| Formula | Space group | Case | Method | Remark | Result |
|---|---|---|---|---|---|
| Rh | Fm3̄m, #225 | cleavage fracture on (211) planes, interlayer spacing 0.78 Å at the cleavage plane | r2SCAN meta-GGA | r2SCAN probably overstates the clean faces' magnetism | rigid separation energy (at a rigid opening of 0.15 Å) 0.166 J/m²; rigid separation energy (at a rigid opening of 0.3 Å) 0.551 J/m²; rigid separation energy (at a rigid opening of 0.45 Å) 1.028 J/m²; rigid separation energy (at a rigid opening of 0.51 Å) 1.228 J/m²; rigid separation energy (at a rigid opening of 0.6 Å) 1.526 J/m²; rigid separation energy (at a rigid opening of 0.8 Å) 2.158 J/m² |
| Ir | Fm3̄m, #225 | decohesion at a (111) layer of vanadium atoms substituting for iridium, vanadium sheet concentration 3.91/nm², equivalent to 1 in every 4 primitive planar cells, neutral supercell, split at an interlayer distance of 2.22 Å | r2SCAN meta-GGA | - | rigid separation energy (rigidly separated, far apart) 5.533 J/m² |
| ZnGaInO₄ | R3m, #160 | cleavage fracture on (0001) planes, ordered-cation R3m structure, cleavage between layers spaced 1.96 Å, terminations O and mixed Ga/O | r2SCAN meta-GGA | - | rigid separation energy (at a rigid opening of 0.15 Å) 0.155 J/m²; rigid separation energy (at a rigid opening of 0.3 Å) 0.497 J/m²; rigid separation energy (at a rigid opening of 0.45 Å) 0.911 J/m²; rigid separation energy (at a rigid opening of 0.5 Å) 1.056 J/m²; rigid separation energy (at a rigid opening of 0.6 Å) 1.342 J/m²; rigid separation energy (at a rigid opening of 0.8 Å) 1.865 J/m² |
| MoSi2 | I4/mmm | cleavage through a sheet of Zr on Mo sites in the (001) plane, C11b structure, 2.44 Zr per nm² or 1 per 4 primitive cells of the plane, neutral cell, cut between atomic planes 1.33 Å apart, with Si outermost on both sides | r2SCAN meta-GGA | - | rigid separation energy (at a rigid opening of 0.25 Å) 0.379 J/m²; rigid separation energy (at a rigid opening of 0.45 Å) 0.976 J/m²; rigid separation energy (at a rigid opening of 0.57 Å) 1.374 J/m²; rigid separation energy (at a rigid opening of 0.65 Å) 1.640 J/m²; rigid separation energy (at a rigid opening of 0.9 Å) 2.431 J/m²; rigid separation energy (at a rigid opening of 1.4 Å) 3.617 J/m² |
| SnCu₃ | Pmmn, #59 | cleavage fracture on (001) planes, D0ₐ-type (b < c < a), symmetric Sn termination, cut across a 1.51 Å interplanar gap | r2SCAN meta-GGA | - | rigid separation energy (at a rigid opening of 0.15 Å) 0.052 J/m²; rigid separation energy (at a rigid opening of 0.3 Å) 0.184 J/m²; rigid separation energy (at a rigid opening of 0.45 Å) 0.350 J/m²; rigid separation energy (at a rigid opening of 0.51 Å) 0.420 J/m²; rigid separation energy (at a rigid opening of 0.6 Å) 0.525 J/m²; rigid separation energy (at a rigid opening of 0.8 Å) 0.752 J/m² |
| VC | Fm3̄m, #225 | cleavage fracture on (100) planes, cleaved between atomic layers 2.07 Å apart, each surface terminated by both V and C | r2SCAN meta-GGA | - | rigid separation energy (at a rigid opening of 0.15 Å) 0.207 J/m²; rigid separation energy (at a rigid opening of 0.3 Å) 0.638 J/m²; rigid separation energy (at a rigid opening of 0.36 Å) 0.829 J/m²; rigid separation energy (at a rigid opening of 0.45 Å) 1.116 J/m²; rigid separation energy (at a rigid opening of 0.6 Å) 1.561 J/m²; rigid separation energy (at a rigid opening of 0.8 Å) 2.053 J/m² |
| AlRu | Pm3̄m, #221 | cleavage fracture on (311) planes, fracture surfaces ending in Ru and Al layers respectively, originally 0.45 Å apart | r2SCAN meta-GGA | r2SCAN probably overstates the clean faces' magnetism | rigid separation energy (at a rigid opening of 1.4 Å) 3.986 J/m²; rigid separation energy (at a rigid opening of 1.9 Å) 4.888 J/m²; rigid separation energy (at a rigid opening of 2.6 Å) 5.533 J/m²; rigid separation energy (at a rigid opening of 3.6 Å) 5.864 J/m²; rigid separation energy (rigidly separated, far apart) 5.978 J/m² |
| TaLiO₃ | R3c, #161 | cleavage fracture on (112̄0) planes, LiNbO₃-type, non-planar (corrugated) cut, the two halves interlocking by 0.72 Å, O-terminated on both sides | r2SCAN meta-GGA | - | rigid separation energy (at a rigid opening of 1.4 Å) 3.688 J/m²; rigid separation energy (at a rigid opening of 1.9 Å) 4.410 J/m²; rigid separation energy (at a rigid opening of 2.6 Å) 4.855 J/m²; rigid separation energy (at a rigid opening of 3.6 Å) 5.047 J/m²; rigid separation energy (rigidly separated, far apart) 5.103 J/m² |
| Ti₂N | P4₂/mnm, #136 | cleavage fracture on (001) planes, anti-rutile-type structure, cut between atomic planes 1.51 Å apart, with Ti and N outermost on both sides | r2SCAN meta-GGA | r2SCAN probably overstates the clean faces' magnetism | rigid separation energy (at a rigid opening of 1.4 Å) 4.942 J/m²; rigid separation energy (at a rigid opening of 1.9 Å) 5.649 J/m²; rigid separation energy (at a rigid opening of 2.6 Å) 6.002 J/m²; rigid separation energy (at a rigid opening of 3.6 Å) 6.193 J/m²; rigid separation energy (rigidly separated, far apart) 6.277 J/m² |
| Ni₂Si | Pnma, #62 | cleavage fracture on (001) planes, Co₂Si-type, b < a < c, cleaved between atomic layers 0.63 Å apart, both faces Ni-terminated | r2SCAN meta-GGA | - | rigid separation energy (at a rigid opening of 1.05 Å) 2.684 J/m²; rigid separation energy (at a rigid opening of 1.4 Å) 3.389 J/m²; rigid separation energy (at a rigid opening of 1.9 Å) 4.011 J/m²; rigid separation energy (at a rigid opening of 2.6 Å) 4.423 J/m²; rigid separation energy (at a rigid opening of 3.6 Å) 4.638 J/m²; rigid separation energy (rigidly separated, far apart) 4.724 J/m² |
| TiN | Fm3̄m, #225 | decohesion at a (100) layer of chromium atoms substituting for titanium, Cr coverage 2.79 nm⁻², i.e. 1 per 4 surface primitive cells, neutral supercell, 2.12 Å interplanar spacing at the cut, both fracture faces terminated by Ti and N | r2SCAN meta-GGA | - | rigid separation energy (at a rigid opening of 0.25 Å) 0.475 J/m²; rigid separation energy (at a rigid opening of 0.37 Å) 0.847 J/m²; rigid separation energy (at a rigid opening of 0.45 Å) 1.102 J/m²; rigid separation energy (at a rigid opening of 0.65 Å) 1.686 J/m²; rigid separation energy (at a rigid opening of 0.9 Å) 2.243 J/m²; rigid separation energy (at a rigid opening of 1.4 Å) 2.859 J/m² |
| TiSrO₃ | Pm3̄m, #221 | cleavage fracture on (111) planes, Pm-3m perovskite, cleavage through an atomic plane with its atoms shared between the two fracture surfaces, O termination on one side, mixed Sr and O termination on the other | r2SCAN meta-GGA | in r2SCAN the structure is unstable, or nearly so, even before it's strained; may depend on the slab's thickness; this cut was chosen for its relaxed work, and a flat one may break fewer bonds | rigid separation energy (rigidly separated, far apart) 5.469 J/m² |